We ran PET-MAD, Reuss's bound at 300 K (on a structure that the potential relaxed and DFT didn't) on hexagonal Hf<sub>6</sub>CoBi<sub>2</sub> [No. 189] and found that its Reuss bulk modulus at 300 K from a machine-learning interatomic potential is 103 GPa.
When 1T-RhTe<sub>2</sub> [No. 164] is calculated with r2SCAN+rVV10, the formation enthalpy is -0.44 eV/atom.
We ran HSE06 hybrid DFT on triclinic MgMo<sub>3</sub>SeS<sub>3</sub> [No. 1] and found that its calculated minimum vertical gap between the valence and conduction bands is 2.03 eV.
We ran r2SCAN+rVV10 on 1T'-TaTe<sub>2</sub> and found that its net transport spin polarization along the majority-spin direction is 0.0 %, its Fermi velocity (RMS average) is 3.97 10⁵ m/s, its smallest principal plasma frequency is 1.39 eV, its ρ × λ is 39.8 10⁻¹⁶ Ω m², its ρλ along the best axis is 19.3 10⁻¹⁶ Ω m² and its ρλ along the worst axis is 89.1 10⁻¹⁶ Ω m².
We ran r2SCAN meta-GGA on delafossite LaCuO2 [R-3m] and found that its ε<sub>inf</sub> is 4.57, its lowest optical phonon frequency is 115 cm-1 and its maximum phonon frequency ω<sub>max</sub> at Γ (with NAC) is 700 cm-1.
When CdCl2 [R-3m] is calculated with the Bethe-Salpeter equation (on r2SCAN's bands), the BSE binding energy of the lowest singlet exciton is 0.627 eV, the splitting between the lowest singlet and the lowest bright exciton is 143 meV, the total oscillator strength of the lowest bright exciton is 0.89 per nm³, the oscillator strength of the first bright exciton along its strongest polarization direction is 2.7 per nm³ and the singlet–triplet energy gap ΔE<sub>ST</sub> is 178.1 meV. Experimentally, it has an exciton binding energy of 0.5 eV.
We ran r2SCAN+rVV10 on orthorhombic CeZr<sub>2</sub>O<sub>6</sub> [No. 71] and found that its magnetization M is 0.00 Bohr magnetons per atom.
We ran r2SCAN+D4 on monoclinic HfSeS<sub>2</sub> [No. 6] and found that its electron effective mass for density of states calculations is 1.13 m0, its smallest splitting between the lowest and next conduction bands near the conduction band minimum is 0.78 eV, its minimum directional electron effective mass is 0.10 m0, its maximum directional electron effective mass is 10.03 m0, its energy of the next band above the CBM at the same k-point, relative to the CBM is 0.89 eV and its m*<sub>DOS</sub>,h is 3.94 m0.
We ran r2SCAN with spin-orbit coupling on CsTaSe3 [Cmc21] and found that its valley splitting at the valence band maximum (r2SCAN) is 0.000 meV.
When CdSnP2 [Pmc21] is calculated with DFT-LDA, the magnetization M is 0.00 Bohr magnetons per atom.
When tetragonal HgCl<sub>4</sub> [No. 87] is calculated with HSE06 hybrid DFT, the calculated E<sub>g</sub> is 0.97 eV.
When gamma-GaSe [No. 160] is calculated with r2SCAN with independent particles and vdW-DF-cx's gap, the ε<sub>∞</sub> (IPA) is 8.77 and the polarization anisotropy of the absorption onset is 1.16 eV. When GaSe (phase not stated) is measured, the electronic permittivity is 7 (single crystal, optical dielectric constant).
When monoclinic Hf(CN<sub>2</sub>)<sub>2</sub> [No. 15] is calculated with r2SCAN+rVV10 (remark: without LO-TO splitting), the maximum zone-center phonon frequency (no LO-TO splitting) is 2140 cm-1.
We ran r2SCAN+rVV10 on tetragonal SbBr<sub>2</sub> [No. 140] and found that its cell volume per atom is 30.5 Å3/atom.
We ran optB86b-vdW on Ti2O2NI [P21/m] and found that its magnetization M is 0.00 Bohr magnetons per atom.
When rhombohedral ZrSnF<sub>6</sub> [No. 148] is calculated with a symmetry test for piezoelectricity, the max. harvester FoM e<sub>31</sub>,f²/ε is 0.0 GPa, the hydrostatic piezoelectric charge coefficient is 0.0 pC/N, the maximum shear piezoelectric coefficient is 0.0 pC/N and the max. thickness-shear k² is 0.0 %.
We ran r2SCAN meta-GGA on trigonal NaBaPO<sub>4</sub> [No. 156] and found that its formation enthalpy is -2.86 eV/atom.
When tetragonal Ta<sub>2</sub>CrB<sub>2</sub> [No. 127] is calculated with r2SCAN meta-GGA, the magnetization M is 0.00 Bohr magnetons per atom.
We ran r2SCAN meta-GGA on infinite-layer CaCuO<sub>2</sub> and found that its maximum atomic magnetic moment μ<sub>max</sub> is 0.47 Bohr magnetons and its magnitude of the spin polarization at the Fermi level is 0.0 %. In experiments on it, the ordered moment is 0.51 μB (for Cu).
We ran r2SCAN meta-GGA on B20 ReSi and found that its frequency of the highest optical mode at q = 0 neglecting LO–TO splitting is 447 cm-1, its lowest optical phonon frequency is 134 cm-1 and its root-mean-square vibrational frequency is 269 cm-1.
When hexagonal CsAgTe [No. 187] is calculated with r2SCAN+rVV10, the formation enthalpy is -0.77 eV/atom.
When tetragonal LiGe [No. 88] is calculated with PBEsol, quasi-harmonic to first order, the α<sub>L</sub> (directional mean, 300 K, PBEsol) is 20.7 10⁻⁶/K, the Grüneisen γ (PBEsol, 300 K) is 1.15 and the thermal pressure coefficient αK_T at 300 K (PBEsol) is 2.57 MPa/K.
When cubic MgPdTe [No. 216] is calculated with r2SCAN+rVV10, the density ρ is 6.75 g/cm³, the E<sub>hull</sub> (compound itself excluded from the hull) is 28 meV/atom, the cohesive energy is 3.66 eV/atom and the N(E<sub>F</sub>) is 0.03 per eV per atom.
When CsNaBe2Cl6 [P1] is calculated with r2SCAN+rVV10, the formation enthalpy is -1.95 eV/atom.
When tetragonal CuAuBe<sub>2</sub> [No. 123] is calculated with r2SCAN meta-GGA, the cell volume per atom is 11.2 Å3/atom.
When KInBr2 [Cmcm] is calculated with optB86b-vdW, the magnetization M is 0.00 Bohr magnetons per atom.
We ran r2SCAN+rVV10 on CuTe [F-43m] and found that its density ρ is 6.48 g/cm³, its E<sub>hull</sub> (compound itself excluded from the hull) is 38 meV/atom, its cohesive energy is 3.35 eV/atom and its N(E<sub>F</sub>) is 0.71 per eV per atom. Measurements on CuTe (Pmmn) find a cohesive energy of 578 kJ/mol, or 3 eV per atom (heats of formation). Measurements on CuTe (vulcanite, Pmmn) find a density of 7.1 g/cm³ (calculated from X-ray cell).
We ran r2SCAN meta-GGA on Na4AsH [Cmc21] and found that its density ρ is 2.25 g/cm³ and its cohesive energy is 2.01 eV/atom.
When fresnoite (Ba<sub>2</sub>TiSi<sub>2</sub>O<sub>8</sub>) is calculated with at 0 K, r2SCAN, the largest component of the clamped Pockels tensor is 4.83 pm/V, the highest clamped EO figure of merit n³r is 27.0 pm/V and the clamped n³r/ε in the optimal direction (ε parallel to the applied field) is 2.08 pm/V.
We ran r2SCAN+rVV10 on K2LaClF4 [P4/mmm] and found that its thermal pressure coefficient at 300 K (r2SCAN) is 2.82 MPa/K.
We ran DFT (PBEsol) on cubic Ba<sub>2</sub>CdZn [No. 225] and found that its resistivity ρ at 300 K is 25.2 μΩ-cm.
We ran phonons alone in PBEsol, at 300 K on cubic CaCd<sub>3</sub> [No. 221] and found that its electron mean free path λ (300 K) is 5.8 nm.